When Si–C bond cleavage in the SiC or SiCO cluster model Si(OH)₃-CH₂SiH₃ by HF in aqueous solution (microsolvated by 6 additional H2O, c(etchant) = 1 mol/L, dissociative path) is calculated with PBE0-D3(BJ)/SMD//B3LYP-D4 (remark: this method missed its lab check), the free energy of the pre-reaction complex with respect to the isolated reactants at 25 °C is 10.4 kJ/mol, the ΔG‡ of the first step (H transfer) measured from the separated reactants at 25 °C is 146.6 kJ/mol, the IM1 Gibbs energy minus the sum of the isolated reactant Gibbs energies (bond unbroken, T = 25 °C) is 138.5 kJ/mol, the ΔG(TS2) vs. separated reactants (Si–C scission, 2 H transfers, 25 °C) is 154.3 kJ/mol, the Gibbs free energy of the second intermediate (bond cleaved, nothing in its place) relative to the separated reactants at 25 °C is 124.0 kJ/mol and the relative Gibbs energy of the post-reaction complex (25 °C, separated reactants as zero) is -72.1 kJ/mol.
When the aqueous cleavage of the Ge-H bond of GeH3-H by F⁻ with NH4⁺ (3 further explicit waters, etchant at 1 mol/L, its parts already together, direct path with no adduct) is calculated with ωB97M-V/SMD//B3LYP-D4 (remark: this method missed its lab check; the change with temperature is unreliable; ωB97M-V's barriers for Ge and SiGe are far above those from measured etch rates), the Δ‡G at 80 °C (greatest increase from the reactants or any preceding local minimum) is 156.4 kJ/mol and the log10(k_Eyring/s⁻¹) per bond at 80 °C with 1 mol/L pre-associated etchant is -10.3.
We ran RPBE on H diffusion along the Σ11 (113)[1-10] symmetric tilt grain boundary in bcc Mo (remark: the same calculation in r2SCAN missed its lab check) and found that its ΔE_seg (reference: most stable solute site in bulk Mo, negative = segregation favored) is -0.86 eV.
When a defect pair of beryllium incorporated on the aluminum sublattice and magnesium incorporated on the aluminum sublattice in wurtzite AlN (charge 0, spin 1, about C1 symmetry, nucleus: Al with 4 N at 1.87 to 1.92 Å, 3.79 Å from the atom with the most spin) is calculated with HSE06 (remark: the isotropic part lacks core polarization), the smallest-magnitude principal value of the ²⁷Al hyperfine tensor is -11.2 MHz, the ²⁷Al principal hyperfine constant A_ii (middle in magnitude) is -14.1 MHz and the aluminum-27 A-tensor principal value with the largest magnitude is -14.9 MHz.
When Tc on Hf's site in monoclinic HfO2 (P21/c) (charge +2, spin 1/2, about C1 symmetry, nucleus: O with 1 Tc at 1.99 Å and 3 Hf at 2.21 to 2.33 Å, 1.99 Å from the atom with the most spin) is calculated with r2SCAN on HSE06 geometries, the ¹⁷O quadrupole coupling constant is -4.77 MHz and the Voronoi atomic spin population ρ is 0.023 electrons.
We ran r2SCAN+rVV10 on the reaction Si-N + H2 → Si-H + H-N of one molecule with one Si-N bond in amorphous-phase Si₄O₅N₂ (reacting bond 1.84 Å, picked for a low TS and a low product, attacked Si CN = 3 O + 1 N, leaving N CN(Si) = 3, angles to the bond 110°/142°) (remark: this method missed its lab check on reaction energies; a learned potential made the glass) and found that its net reaction energy E_rxn (reference: molecule in vacuum and empty glass matrix, negative values favorable) is -1.49 eV.
We ran r2SCAN+rVV10 on the reaction Ge-H* + TiCl4 → Ge-TiCl3* + HCl (ligand exchange on a hydrogen-ended surface) on Ge(111), with one H on each top Ge atom (1.25 nm² cell) and found that its d(H–Cl) at the TS (bond formed) is 1.43 Å, its d(Ti–Ge) at the TS (bond formed) is 2.82 Å, its TS bond length of the Ge–H bond that is cleaved is 2.06 Å, its TS bond length of the Ti–Cl bond that is cleaved is 2.54 Å and its lower bound on the imaginary mode frequency at the first-order saddle point is 203 1/cm.
We ran RPBE//rev-vdW-DF2 on HI* on Al/Ir-terminated IrAl(110) precovered with 4.9 I*/nm² (in-plane cell area 1.02 nm²) (remark: the same calculation in rev-vdW-DF2 missed its lab check on clean surfaces) and found that its surface binding energy of the adsorbate, E_b (negative if bound) is 0.23 eV and its E_ads − E_ads(clean surface), positive if weaker is 0.33 eV.
We ran r2SCAN with HSE06 band edges on interstitial K in wurtzite BeO (P63mc) (remark: a lower state may be missing; the carriers may be the host's own; the host's gap may be too narrow; the carriers probably lie mostly on the host's atoms) and found that its (0/+) thermodynamic transition level above the valence band edge is 7.04 eV and its donor ionization energy (0/+) is 2.52 eV.
When gaseous GaMe2(O2CH) (name: (formato)dimethylgallium) is calculated with binary-encounter-Bethe (BEB) theory on G0W0 levels//ωB97X-D3(BJ) (remark: this method missed its lab check), the peak value of the total electron ionisation cross-section Q_ion is 14.4 Å².
We ran rev-vdW-DF2 on ZrBr₄ on Al-terminated ZrAl₃(110) with the ZrAl₃-type (D0₂₃) structure and found that its change in zero-point energy upon adsorption is 0.01 eV, its total net Bader charge summed over the adsorbate atoms is -1.35 e, its work function shift on adsorption at 1 adsorbate per 1.47 nm² is 0.15 eV and its highest harmonic vibrational frequency of the adsorbate is 217 1/cm.
When vanadium incorporated on the silicon sublattice in beta-Si₃N₄ (charge -2, spin 3/2, about Cs symmetry, nucleus: Si with 4 N at 1.64 to 1.77 Å, 2.98 Å from the atom with the most spin) is calculated with DD-PBE0 on HSE06 geometries (remark: the isotropic part lacks core polarization), the isotropic HFCC of ²⁹Si is -7.37 MHz and the anisotropic ²⁹Si hyperfine constant b (A∥ = a + 2b) is -0.50 MHz.
When interstitial O atom in the vicinity of the a-Al₂O₃/a-In₃GaZn₂O₈ interface (1.4 Å into the amorphous Al2O3 from interface 2, bonded to 1 Al + 2 O at charge +2, bonded to 3 Al + 1 In at charge -2, Fermi level at the VBM of amorphous In3GaZn2O8, against O2 molecules) is calculated with r2SCAN (remark: one site in one model; includes a wider rearrangement of the stack; not checked against measurements), the defect formation energy in charge state -2 is 2.10 eV.
When a freestanding 1.28 nm (100) film of NiSi (nickel silicide) (Pnma) (20-atomic-layer slab, Si-terminated on both sides, unrelaxed spacing of 0.87 Å to the subsurface Ni layer, ordered N adlayer of 5.4 atoms/nm² on the top surface) is calculated with RPBE on rescaled r2SCAN geometries (remark: partly reconstructed from the ideal cut; functionals differ widely on its moments), the largest local magnetic moment on any atom is 0.00 Bohr magnetons.
When an O atom (neighbours Ga at 1.87 Å (which has 4 O), Ga at 1.89 Å (5 O), Ga at 1.99 Å (5 O)) in amorphous In-Ga oxide (In:Ga = 1:5) (defect-free, quenched sample 5, 1 eV broadening, energy scale calibrated to ZnO's measured peak) is calculated with LAK with a full core hole on r2SCAN geometries (remark: not checked against measurements; a learned potential made the glass), the cross section at the 1st of 3 maxima in the O K-edge NEXAFS spectrum is 1.33 Mb, the peak absorption cross section at the oxygen K edge (2nd peak out of 3) is 0.82 Mb and the absolute height of the 3rd of 3 oxygen K-edge absorption peaks is 0.53 Mb.
When PH3 adsorbed on GaAs(100)-(2×2), ending in As dimers with one H each (coverage 0.78 per nm², intact) is calculated with rev-vdW-DF2//r2SCAN+rVV10 (remark: not checked against measurements), the adsorption energy, negative when adsorption is favourable is -0.27 eV.